First-principles data

HSE06 on r²SCAN geometries predicts that a Ga atom (bonded to 4 O at 1.80 to 1.91 Å) in non-crystalline InGaZnO4 formed by cooling at 270 kelvin per picosecond (defect-free, quenched sample 4) (remark: such values missed their lab check; a learned potential made the glass) has a quadrupole coupling C_Q of ⁷¹Ga of 22.1 MHz.